| compound | space group | case | theory | remark | result |
|---|---|---|---|---|---|
| monoclinic GaMg2Y3 | No. 12 | - | r2SCAN+SOC | - | V/N 25.6 Å^3/atom |
| orthorhombic CuHfRhZn | No. 22 | - | r2SCAN | - | a-axis length 5.620 Å; b-axis length 5.622 Å; c lattice constant 7.497 Å; mass density 11.51 g cm⁻³; average nearest-neighbour interatomic distance 2.732 Å; mean separation ⟨d⟩ between hafnium and its 12 closest neighbors 2.758 Å |
| tetragonal CMo8P3 | No. 89 | - | r2SCAN | - | mass density 8.917 g cm⁻³; average nearest-neighbour interatomic distance 2.389 Å; a-axis length 5.608 Å; c lattice constant 5.167 Å; mean separation ⟨d⟩ between phosphorus and its 10 closest neighbors 2.500 Å; mean separation ⟨d⟩ between carbon and its 10 closest neighbors 2.404 Å |
| monoclinic As6Ga6InSb | No. 8 | neutral V_Ga (site 3 of 6), 42-atom cell | PBEsol | doubtful | total magnetic moment per cell 0.278 Bohr magnetons; maximum local spin moment 0.041 Bohr magnetons |
| tetragonal ordered Mg0.8Zn0.2In (101) | No. 123 | 12.6 Å film | PBEsol | doubtful | DOS within ~0.2 eV of EF 0.401 states/eV per atom |
| tetragonal MnPd4Ti3 (110) | No. 123 | 4.4 Å film | PBEsol | doubtful | average nearest-neighbour interatomic distance 2.478 Å; distance between the top and bottom atomic planes of the slab 2.265 Å; minimum interatomic distance 2.408 Å |
| hexagonal GeRu3 | No. 194 | - | PET-OMAD-S (machine-learned potential) | - | heat of formation 0.08 eV per atom |
| monoclinic AsCa3P2S3Y3 | No. 8 | - | r2SCAN | - | polycrystalline shear wave velocity 3.672 km/s; ΘD (elastic) 421.1 K |